Relaxed structures from a DFT study of a Ga vacancy near the interface of Al2O3 on Ga-terminated GaAs(001)

They can include metastable forms and reference structures, such as a clean host or a free molecule. Learned potentials proposed many of the starting structures, and made any amorphous part.

A periodic cell (Al56As48Ga55H2O95, charge +3), relaxed in r2SCAN:
256
Lattice="11.3358 0 0 0 11.3358 0 -0.0466 0.1965 31.2178" pbc="T T T"
Ga 8.65 8.699 0.143
Ga 8.15 2.736 0.238
Ga 2.575 8.819 0.216
O 1.7 4.072 0.29
Ga 5.783 5.502 0.298
Ga 0.122 11.242 0.295
Ga 5.261 0.464 0.476
Ga 2.853 2.888 0.983
As 9.809 4.286 1.373
As 1.251 7.146 1.473
As 7.054 7.263 1.483
As 4.1 10.05 1.711
As 9.883 10.051 1.738
As 1.318 1.315 1.923
As 6.957 1.456 1.874
As 4.362 4.442 1.947
Ga 8.455 5.74 2.887
Ga 11.213 2.972 2.962
Ga 2.684 5.836 3.014
Ga 11.283 8.528 3.033
Ga 5.603 8.591 2.987
Ga 8.437 0.037 3.179
Ga 5.689 2.955 3.309
Ga 2.776 11.334 3.287
As 1.314 4.343 4.44
As 9.835 7.114 4.438
As 4.151 7.22 4.447
As 9.842 1.555 4.49
As 7.127 4.426 4.548
As 6.989 9.953 4.528
As 4.195 1.501 4.612
As 1.314 9.906 4.572
Ga 11.251 0.085 5.878
Ga 2.72 2.942 5.918
Ga 8.474 2.951 5.945
Ga 5.572 5.796 5.858
Ga 11.265 5.75 5.889
Ga 8.433 8.524 5.893
Ga 5.611 0.057 5.973
Ga 2.767 8.553 5.965
As 1.319 1.477 7.325
As 7.04 1.52 7.33
As 4.173 4.378 7.29
As 1.337 7.142 7.348
As 6.981 7.15 7.331
As 9.86 9.98 7.286
As 9.873 4.344 7.36
As 4.167 9.984 7.367
Ga 8.463 0.06 8.686
Ga 5.576 2.946 8.688
Ga 8.428 5.767 8.742
Ga 11.285 2.911 8.751
Ga 2.798 5.791 8.784
Ga 5.534 8.534 8.787
Ga 11.303 8.613 8.778
Ga 2.697 11.347 8.777
As 4.126 1.544 10.064
As 1.361 4.335 10.128
As 9.841 7.18 10.146
As 7.077 9.953 10.071
As 9.898 1.411 10.151
As 6.948 4.375 10.155
As 4.06 7.254 10.269
As 1.404 9.894 10.278
Ga 5.626 0.101 11.253
Ga 8.616 3.076 11.351
Ga 0.007 5.817 11.541
Ga 2.752 2.937 11.559
Ga 5.548 5.856 11.632
Ga 8.466 8.602 11.596
Ga 0.011 11.373 11.676
As 4.162 4.344 12.943
As 9.927 4.337 12.926
As 1.444 7.238 12.863
As 1.407 1.538 13.035
As 6.997 7.279 13.02
As 9.876 9.979 13.051
As 6.627 1.088 13.363
As 4.832 10.609 13.365
Ga 8.491 5.783 14.236
Ga -0.006 2.998 14.446
Ga 2.777 5.781 14.374
Ga 0.038 8.555 14.424
Ga 2.925 0.297 14.543
Ga 5.415 2.961 14.504
Ga 8.465 11.241 14.612
Ga 5.716 8.67 14.685
As 7.008 4.44 15.547
As 1.636 9.958 15.724
As 9.903 1.509 15.776
As 9.864 7.041 15.797
As 4.039 7.274 15.798
As 1.402 4.36 15.927
As 4.101 1.727 16.14
As 7.192 9.933 16.249
Ga 8.253 2.913 16.9
Ga 0.252 0.181 16.971
Ga 5.611 5.852 17.007
Ga 5.848 0.411 17.285
Ga 0.188 5.988 17.326
Ga 8.247 7.953 17.403
Ga 2.363 2.743 17.672
Ga 2.628 8.646 17.762
O 7.036 1.795 17.868
H 4.938 4.792 17.923
O 6.665 7.127 17.947
O 0.915 7.705 17.883
O 1.276 1.24 18.187
O 8.721 3.737 18.438
O 11.19 10.389 18.398
O 4.311 8.406 18.61
O 4.782 11.268 18.711
Al 11.108 8.692 18.834
O 11.267 5.099 18.911
O 9.454 7.947 18.882
O 2.822 3.922 19.017
O 2.34 9.997 19.217
Al 7.536 2.438 19.51
Al 5.805 7.613 19.548
Al 1.109 11.293 19.579
Al 10.033 3.894 19.679
Al 4.073 9.763 19.8
O 6.376 3.789 20.052
Al 4.374 4.063 20.126
Al 1.379 4.778 20.147
Al 5.193 0.818 20.151
O 4.891 6.043 20.195
O 6.911 0.781 20.306
O 9.133 2.323 20.291
O 0.344 3.184 20.337
O 1.873 6.627 20.287
O 7.321 6.913 20.401
O 6.071 9.33 20.369
Al 8.87 7.669 20.609
O -0.01 8.62 20.601
O 4.333 2.256 20.727
O 10.881 11.284 20.744
Al 7.228 5.197 20.806
O 9.043 4.932 20.853
O 1.846 0.891 21
Al 3.457 6.7 21.054
O 3.874 8.443 21.145
O 8.728 9.361 21.092
Al 7.324 10.5 21.184
O 4.272 11.028 21.2
Al 9.731 1.137 21.342
O 3.056 4.672 21.29
Al 0.568 7.09 21.429
Al 10.385 9.816 21.6
Al 0.89 2.223 21.667
O 0.301 5.303 21.65
Al 3.363 1.2 21.859
O 9.887 7.14 22.061
O 8.566 0.236 22.208
Al 5.006 9.277 22.287
Al 9.987 5.261 22.404
O 6.743 5.199 22.516
O 10.761 1.85 22.609
O 2.167 2.731 22.818
O 6.464 10.327 22.821
O 3.541 6.566 22.92
Al 2.966 4.481 23.046
O 1.045 7.683 23.038
O 6.036 7.869 23.032
O 6.667 2.101 23.251
O 9.015 3.851 23.303
Al 5.382 6.183 23.335
O 10.745 9.696 23.328
O 3.979 0.842 23.481
Al 7.223 3.787 23.501
O 4.617 4.373 23.619
O 3.711 9.401 23.616
Al 7.655 0.339 23.746
Al 10.643 7.616 23.845
Al 2.637 7.915 23.822
Al 9.836 2.454 24.001
O 10.632 5.818 24.035
Al 7.146 8.839 24.094
O 1.484 0.685 24.289
Al 5.336 1.614 24.28
Al 0.372 10.666 24.483
Al 3.069 10.89 24.482
Al 1.533 2.56 24.625
O 2.016 4.434 24.568
O 8.242 10.181 24.556
O 8.767 7.801 24.687
O 8.752 1.391 24.834
O 11.152 3.076 24.963
O 1.752 9.684 25.037
O 6.805 4.204 25.148
O 5.286 6.278 25.088
O 6.419 0.488 25.211
Al 4.993 4.449 25.41
Al 10.868 4.795 25.407
O 4.68 2.644 25.523
O 2.316 7.176 25.49
Al 9.469 9.384 25.512
O 11.006 8.166 25.588
O 6.11 8.945 25.622
O 10.595 10.779 25.833
Al 2.238 5.453 26.025
O 3.981 11.386 25.961
O 9.388 5.121 26.341
Al 1.323 8.455 26.252
Al 7.782 1.157 26.414
O 2.028 2.302 26.387
Al 5.846 7.327 26.351
Al 5.643 10.511 26.369
Al 8.96 7.088 26.506
Al 3.705 1.729 26.611
Al 7.595 4.566 26.694
O 3.744 4.853 26.667
O 0.621 5.224 26.753
O 7.335 6.494 26.82
O 7.928 2.786 27.044
O 8.862 8.904 27.104
O 4.601 7.215 27.595
Al 10.534 11.089 27.559
O 6.661 11.498 27.621
O 9.062 0.677 27.814
Al 0.865 2.295 27.782
O 6.06 4.519 27.809
O 2.087 9.003 27.776
O 4.838 9.821 27.858
O 0.7 0.55 28.032
O 10.68 3.155 27.999
O 9.946 6.908 28.005
Al 10.411 5.164 28.098
O 4.35 1.682 28.23
Al 4.52 5.518 28.268
Al 9.019 2.656 28.432
Al 3.751 8.528 28.4
O 11.004 9.698 28.518
O 8.657 4.504 28.79
Al 9.656 8.542 28.752
Al 4.85 11.315 28.755
Al 1.425 10.352 28.907
O 1.849 2.819 29.152
O 3.107 5.311 29.215
Al 7.696 11.453 29.206
Al 6.977 4.871 29.285
O 3.033 11.275 29.304
Al 3.138 1.704 29.536
O 0.124 5.347 29.585
O 5.733 6.071 29.725
O 8.419 9.838 29.717
Al 1.725 4.552 29.818
O 8.29 1.842 29.887
O 3.53 8.443 30.089
O 6.011 11.448 30.092
H 10.757 0.961 30.404
O 9.781 7.724 30.478
O 1.173 10.136 30.707
O 6.89 4.22 30.926
O 3.924 1.957 31.078
Ga 10.854 6.265 31.108

A periodic cell (Al56As48Ga55H2O95, charge +3), relaxed in r2SCAN:
256
Lattice="11.3358 0 0 0 11.3358 0 -0.0466 0.1965 31.2178" pbc="T T T"
Ga 8.661 8.712 0.163
Ga 2.574 8.83 0.233
Ga 8.158 2.743 0.254
O 1.714 4.086 0.293
Ga 5.793 5.513 0.319
Ga 0.13 11.258 0.316
Ga 5.266 0.476 0.489
Ga 2.864 2.904 0.992
As 9.818 4.294 1.401
As 1.26 7.156 1.493
As 7.068 7.273 1.501
As 4.108 10.061 1.728
As 9.897 10.064 1.756
As 1.336 1.33 1.937
As 6.967 1.465 1.892
As 4.373 4.452 1.964
Ga 8.468 5.755 2.917
Ga 11.232 2.98 2.992
Ga 2.704 5.852 3.038
Ga 5.62 8.605 3.008
Ga 11.3 8.543 3.058
Ga 8.458 0.052 3.204
Ga 5.706 2.977 3.332
Ga 2.79 11.352 3.312
As 9.863 1.567 4.523
As 1.337 4.357 4.463
As 9.854 7.13 4.464
As 4.175 7.234 4.477
As 7.014 9.965 4.548
As 4.219 1.522 4.632
As 7.145 4.441 4.583
As 1.334 9.922 4.601
Ga 11.28 0.099 5.925
Ga 5.595 5.819 5.909
Ga 11.282 5.757 5.911
Ga 8.456 8.54 5.929
Ga 5.646 0.082 5.989
Ga 2.747 2.965 5.952
Ga 8.489 2.957 5.983
Ga 2.805 8.581 5.995
As 4.216 4.379 7.34
As 9.871 10.007 7.329
As 1.352 1.505 7.363
As 7.062 1.53 7.367
As 9.9 4.357 7.382
As 1.365 7.155 7.359
As 7.019 7.166 7.381
As 4.213 10.017 7.389
Ga 2.787 0.078 8.813
Ga 8.487 0.089 8.759
Ga 5.62 2.948 8.768
Ga 11.291 2.915 8.794
Ga 2.795 5.792 8.809
Ga 8.456 5.756 8.791
Ga -0.008 8.615 8.788
Ga 5.608 8.613 8.834
As 4.238 1.518 10.178
As 9.892 1.476 10.196
As 1.374 4.341 10.163
As 7.043 4.336 10.2
As 4.149 7.247 10.234
As 9.886 7.176 10.17
As 1.423 9.973 10.233
As 7.07 10.048 10.174
Ga 5.637 0.086 11.625
Ga 2.761 2.9 11.557
Ga 8.447 2.866 11.641
Ga 0.02 5.809 11.6
Ga 5.609 5.822 11.594
Ga 8.507 8.643 11.566
Ga 0.022 11.403 11.663
As 1.488 7.262 12.841
As 4.176 9.935 12.809
As 4.189 4.35 12.929
As 9.944 4.306 12.91
As 7.054 7.243 12.98
As 1.437 1.504 13.068
As 7.042 1.459 13.088
As 9.935 9.965 13.057
Ga 8.543 5.768 14.234
Ga 2.673 5.733 14.329
Ga 5.507 2.924 14.389
Ga 0.011 2.996 14.437
Ga 0.057 8.487 14.43
Ga 5.664 8.835 14.394
Ga 3.021 11.413 14.378
Ga 8.499 11.326 14.495
As 7.055 4.401 15.523
As 4.381 7.056 15.456
As 1.695 9.858 15.741
As 9.973 1.47 15.784
As 9.852 7.053 15.819
As 4.141 1.629 15.954
As 1.404 4.343 15.959
As 7.13 9.982 16.068
Ga 8.3 2.871 16.887
Ga 0.323 0.138 16.97
Ga 5.696 5.801 17.029
Ga 5.847 0.423 17.211
Ga 0.156 5.977 17.337
Ga 8.185 8.018 17.349
Ga 2.411 2.708 17.622
O 7.047 1.78 17.843
H 4.934 4.778 17.892
O 6.642 7.149 17.943
O 0.855 7.704 17.937
Ga 2.481 8.746 17.898
O 1.334 1.208 18.186
O 8.726 3.717 18.431
O 11.216 10.383 18.417
O 4.224 8.389 18.488
O 4.779 11.296 18.657
Al 11.018 8.694 18.844
O 11.262 5.084 18.923
O 9.366 7.991 18.871
O 2.856 3.878 18.993
O 2.359 10.024 19.31
Al 7.544 2.433 19.484
Al 5.774 7.601 19.545
Al 1.102 11.302 19.611
Al 10.029 3.88 19.683
Al 4.164 9.771 19.727
O 6.37 3.771 20.036
Al 5.199 0.83 20.106
Al 4.361 4.045 20.118
O 4.859 5.996 20.149
Al 1.368 4.763 20.155
O 6.115 9.36 20.177
O 6.912 0.789 20.282
O 9.134 2.315 20.289
O 0.347 3.168 20.349
O 1.862 6.631 20.297
O 7.273 6.896 20.417
Al 8.818 7.669 20.609
O 11.278 8.605 20.602
O 4.329 2.241 20.727
O 9.024 4.92 20.848
Al 7.211 5.175 20.806
O 10.869 11.275 20.758
O 1.838 0.882 21.035
Al 3.455 6.675 21.037
O 4.018 8.392 21.053
O 8.7 9.355 21.11
Al 7.302 10.499 21.138
O 4.307 11.007 21.161
Al 9.72 1.134 21.35
O 3.027 4.655 21.284
Al 0.539 7.081 21.426
O 0.277 5.297 21.649
Al 10.355 9.81 21.612
Al 0.885 2.219 21.694
Al 3.383 1.152 21.833
O 9.844 7.128 22.06
O 8.541 0.235 22.197
Al 4.97 9.269 22.317
Al 9.96 5.256 22.404
O 6.713 5.183 22.513
O 10.745 1.846 22.62
O 2.139 2.743 22.849
O 6.439 10.305 22.775
O 3.518 6.585 22.899
Al 2.927 4.468 23.049
O 1.01 7.677 23.035
O 6.014 7.863 23.033
O 6.638 2.093 23.25
O 8.989 3.844 23.302
Al 5.355 6.176 23.335
O 10.722 9.692 23.336
O 3.963 0.812 23.465
Al 7.199 3.777 23.505
O 4.581 4.386 23.616
O 3.647 9.392 23.576
Al 7.636 0.337 23.735
Al 10.608 7.608 23.849
Al 2.591 7.899 23.831
Al 9.816 2.454 24.008
O 10.607 5.811 24.035
Al 7.135 8.823 24.09
O 1.462 0.682 24.301
Al 5.309 1.596 24.278
O 8.218 10.175 24.54
Al 0.347 10.663 24.491
Al 3.033 10.888 24.481
Al 1.509 2.566 24.641
O 1.989 4.448 24.582
O 8.744 7.798 24.686
O 8.729 1.385 24.83
O 11.128 3.078 24.973
O 1.727 9.676 25.042
O 5.261 6.279 25.086
O 6.398 0.477 25.202
O 6.777 4.199 25.15
Al 4.965 4.446 25.405
Al 10.851 4.799 25.416
O 4.642 2.637 25.505
O 2.292 7.174 25.499
Al 9.443 9.384 25.515
O 10.981 8.16 25.592
O 6.085 8.944 25.611
O 10.569 10.777 25.838
O 3.961 11.381 25.949
Al 2.22 5.452 26.046
O 9.367 5.126 26.344
Al 5.825 7.326 26.349
Al 1.295 8.453 26.265
Al 7.767 1.153 26.416
O 2.008 2.303 26.397
Al 5.628 10.51 26.372
Al 8.942 7.085 26.516
Al 3.683 1.723 26.612
Al 7.574 4.565 26.698
O 3.732 4.849 26.67
O 0.599 5.23 26.766
O 7.313 6.494 26.815
O 7.914 2.784 27.042
O 8.839 8.902 27.107
O 4.589 7.218 27.599
Al 10.52 11.09 27.566
O 6.654 11.494 27.616
O 9.05 0.68 27.817
Al 0.851 2.296 27.798
O 6.046 4.517 27.819
O 2.072 9.003 27.783
O 4.819 9.825 27.857
O 0.686 0.549 28.038
O 10.666 3.157 28.008
O 9.923 6.909 28.017
Al 10.392 5.167 28.114
O 4.339 1.677 28.226
Al 4.506 5.521 28.276
Al 9.003 2.657 28.435
Al 3.737 8.528 28.407
O 10.992 9.695 28.517
O 8.639 4.505 28.787
Al 9.639 8.544 28.764
Al 4.832 11.312 28.767
Al 1.412 10.353 28.92
O 1.843 2.825 29.158
O 3.067 5.341 29.186
Al 7.686 11.456 29.213
Al 6.962 4.867 29.297
O 3.02 11.283 29.311
Al 3.133 1.712 29.544
O 0.104 5.347 29.601
O 5.709 6.059 29.738
O 8.415 9.842 29.726
Al 1.711 4.562 29.824
O 8.279 1.847 29.892
O 3.526 8.464 30.096
O 6.003 11.453 30.094
H 10.767 0.978 30.421
O 9.782 7.732 30.49
O 1.166 10.141 30.717
O 6.9 4.231 30.943
O 3.932 1.97 31.078
Ga 10.853 6.274 31.13

A periodic cell (Al56As48Ga55H2O95, charge +4, net moment 1 μB), relaxed in r2SCAN:
256
Lattice="11.3358 0 0 0 11.3358 0 -0.0466 0.1965 31.2178" pbc="T T T"
Ga 8.162 2.737 0.242
Ga 8.661 8.707 0.157
Ga 2.58 8.823 0.226
O 1.707 4.068 0.305
Ga 5.797 5.508 0.31
Ga 0.135 11.246 0.313
Ga 5.274 0.47 0.483
Ga 2.874 2.895 0.991
As 9.823 4.286 1.395
As 1.268 7.147 1.488
As 7.073 7.266 1.497
As 4.115 10.052 1.725
As 9.903 10.054 1.756
As 1.338 1.319 1.939
As 6.975 1.46 1.889
As 4.381 4.448 1.961
Ga 8.474 5.749 2.909
Ga 11.235 2.975 2.986
Ga 2.708 5.846 3.033
Ga 5.63 8.598 3.001
Ga 11.308 8.532 3.05
Ga 8.467 0.047 3.198
Ga 5.714 2.97 3.327
Ga 2.807 11.345 3.307
As 9.868 1.562 4.521
As 1.342 4.354 4.455
As 9.858 7.125 4.456
As 4.181 7.228 4.469
As 7.017 9.96 4.539
As 4.224 1.519 4.63
As 7.149 4.439 4.576
As 1.335 9.922 4.592
Ga 11.283 0.097 5.918
Ga 2.75 2.962 5.948
Ga 5.602 5.814 5.905
Ga 11.289 5.751 5.906
Ga 8.463 8.537 5.921
Ga 5.657 0.075 5.987
Ga 8.494 2.956 5.976
Ga 2.817 8.578 5.981
As 4.217 4.378 7.333
As 1.373 7.154 7.343
As 9.871 10.002 7.322
As 1.358 1.505 7.356
As 7.066 1.531 7.362
As 9.903 4.357 7.377
As 7.022 7.169 7.374
As 4.22 10.012 7.379
Ga 2.812 0.092 8.792
Ga 8.492 0.089 8.755
Ga 5.626 2.947 8.766
Ga 11.295 2.913 8.79
Ga 2.809 5.794 8.803
Ga 8.46 5.753 8.787
Ga 5.614 8.607 8.83
Ga 11.315 8.588 8.765
As 1.373 4.353 10.15
As 4.238 1.522 10.177
As 9.893 1.479 10.197
As 7.042 4.341 10.199
As 9.881 7.179 10.17
As 4.146 7.257 10.229
As 1.373 10.022 10.183
As 7.065 10.054 10.165
Ga 5.641 0.081 11.641
Ga 2.769 2.907 11.563
Ga 8.445 2.874 11.636
Ga 0.03 5.808 11.613
Ga 5.6 5.834 11.579
Ga 8.501 8.641 11.575
Ga 0.001 0.085 11.68
As 1.484 7.287 12.839
As 4.155 9.941 12.806
As 9.939 4.318 12.91
As 4.181 4.368 12.926
As 7.042 7.253 12.976
As 1.435 1.516 13.063
As 7.04 1.469 13.085
As 9.925 9.967 13.06
Ga 8.535 5.78 14.24
Ga 2.662 5.752 14.332
Ga 5.506 2.94 14.388
Ga 0.006 2.996 14.442
Ga 0.053 8.502 14.448
Ga 5.651 8.846 14.397
Ga 3.011 11.417 14.392
Ga 8.493 11.331 14.506
As 7.039 4.426 15.529
As 4.375 7.066 15.473
As 9.966 1.479 15.788
As 9.844 7.069 15.82
As 1.686 9.867 15.752
As 4.131 1.646 15.941
As 1.399 4.347 15.957
As 7.119 9.984 16.068
Ga 8.298 2.895 16.886
Ga 0.31 0.143 16.982
Ga 5.677 5.812 17.064
Ga 5.854 0.446 17.217
Ga 0.153 5.988 17.351
Ga 8.162 8.014 17.389
Ga 2.394 2.705 17.648
O 7.052 1.796 17.834
H 4.91 4.754 17.875
O 0.842 7.711 17.943
Ga 2.465 8.752 17.916
O 6.624 7.147 17.979
O 1.329 1.205 18.194
O 8.733 3.731 18.428
O 4.22 8.413 18.447
O 11.216 10.379 18.423
O 4.768 11.341 18.649
O 11.267 5.088 18.927
O 9.357 7.979 18.887
Al 11.004 8.695 18.858
O 2.853 3.877 19
O 2.369 10.025 19.326
Al 7.549 2.441 19.485
Al 5.746 7.626 19.6
Al 1.102 11.295 19.625
Al 10.029 3.888 19.69
Al 4.2 9.798 19.689
O 6.373 3.768 20.032
Al 5.207 0.846 20.114
Al 4.362 4.044 20.126
O 4.854 5.955 20.14
O 6.162 9.412 20.092
Al 1.367 4.768 20.168
O 6.919 0.809 20.274
O 9.142 2.323 20.284
O 1.872 6.645 20.305
O 0.352 3.172 20.352
O 7.248 6.912 20.452
Al 8.804 7.666 20.632
O 11.281 8.61 20.61
O 4.327 2.245 20.741
O 9.016 4.935 20.843
Al 7.197 5.18 20.808
O 10.871 11.276 20.76
O 1.84 0.88 21.037
Al 3.467 6.65 21.041
O 4.158 8.343 20.99
O 8.704 9.356 21.113
Al 7.31 10.507 21.117
O 4.316 10.999 21.149
Al 9.723 1.14 21.347
O 3.015 4.655 21.293
Al 0.541 7.086 21.431
O 0.269 5.306 21.642
Al 10.352 9.813 21.621
Al 0.887 2.218 21.695
Al 3.384 1.142 21.835
O 9.84 7.132 22.071
O 8.544 0.238 22.19
Al 4.983 9.261 22.328
Al 9.954 5.259 22.406
O 6.704 5.176 22.516
O 10.748 1.847 22.619
O 6.443 10.303 22.755
O 2.139 2.732 22.856
O 3.529 6.606 22.893
O 1.008 7.672 23.041
O 6.023 7.86 23.047
Al 2.921 4.446 23.056
O 6.636 2.087 23.247
O 8.988 3.841 23.296
Al 5.354 6.175 23.345
O 10.724 9.69 23.342
O 3.969 0.799 23.461
Al 7.198 3.77 23.502
O 3.634 9.386 23.543
O 4.573 4.39 23.62
Al 7.638 0.331 23.728
Al 2.586 7.896 23.839
Al 10.608 7.602 23.855
Al 9.815 2.452 24.007
O 10.608 5.804 24.037
Al 7.148 8.81 24.099
O 1.467 0.672 24.304
Al 5.311 1.587 24.277
O 8.222 10.169 24.536
Al 0.353 10.654 24.496
Al 3.035 10.881 24.475
Al 1.505 2.555 24.647
O 1.983 4.44 24.586
O 8.748 7.792 24.692
O 8.729 1.38 24.826
O 11.126 3.07 24.977
O 1.736 9.661 25.039
O 6.774 4.191 25.148
O 5.258 6.272 25.095
O 6.401 0.468 25.2
Al 4.963 4.439 25.409
Al 10.854 4.792 25.418
O 4.639 2.629 25.5
O 2.295 7.165 25.503
Al 9.447 9.381 25.517
O 10.984 8.155 25.596
O 6.089 8.937 25.613
O 10.575 10.772 25.843
O 3.964 11.371 25.945
Al 2.221 5.444 26.049
O 9.369 5.119 26.347
Al 1.299 8.445 26.27
Al 7.769 1.15 26.412
O 2.009 2.294 26.4
Al 5.827 7.32 26.355
Al 5.632 10.503 26.37
Al 8.945 7.079 26.52
Al 3.684 1.713 26.609
Al 7.575 4.559 26.691
O 3.73 4.839 26.679
O 0.601 5.223 26.77
O 7.316 6.487 26.816
O 7.919 2.78 27.041
O 8.843 8.897 27.109
O 4.589 7.207 27.603
Al 10.524 11.085 27.569
O 6.654 11.49 27.616
O 9.051 0.673 27.818
Al 0.854 2.288 27.802
O 6.052 4.51 27.82
O 2.076 8.996 27.787
O 4.825 9.817 27.857
O 0.69 0.543 28.045
O 10.671 3.151 28.011
O 9.926 6.902 28.022
Al 10.398 5.159 28.113
O 4.34 1.669 28.223
Al 4.512 5.511 28.279
Al 9.008 2.652 28.433
Al 3.743 8.522 28.408
O 10.995 9.69 28.522
O 8.651 4.496 28.799
Al 9.644 8.539 28.762
Al 4.84 11.306 28.762
Al 1.417 10.348 28.917
O 1.844 2.815 29.166
O 3.093 5.314 29.22
Al 7.691 11.45 29.207
Al 6.973 4.864 29.294
O 3.027 11.272 29.315
Al 3.138 1.702 29.542
O 0.116 5.342 29.601
O 5.728 6.064 29.735
O 8.418 9.837 29.727
Al 1.718 4.549 29.83
O 8.286 1.84 29.892
O 3.537 8.451 30.099
O 6.009 11.448 30.093
H 10.768 0.975 30.43
O 9.788 7.729 30.493
O 1.171 10.132 30.718
O 6.901 4.225 30.942
O 3.933 1.96 31.081
Ga 10.855 6.27 31.12
